Calculated properties

At the rev-vdW-DF2 level, an adsorbed aluminum cluster of 3 atoms on clean GaN(10-10) (unreacted with the surface) (remark: the same calculation in r2SCAN+rVV10 missed its lab check) shows an energy of the heaped or upright form less the flat-lying form of 1.11 eV.
According to r2SCAN meta-GGA, SiGe:In (F-43m, N_In = 2.2×10²⁰ cm⁻³, 0.926% of Si sites) (ordered alloy, periodic array of neutral dopants, at the undoped r2SCAN lattice, no spin-orbit coupling) (remark: not checked against measurements) has a Fermi level below the valence band edge (undoped host with as many holes in jellium) of 0.137 eV.